Task: estimate the GGA-PBE result for MnCo4Ni3 (space group P-4m2).
Answer: cell volume per atom 11.1 Å³ per atom

Q: What does GGA-PBE give for Cd2In2O5 (space group P6_3/mmc, No. 194)?
A: The cell volume per atom is 15.3 Å³ per atom.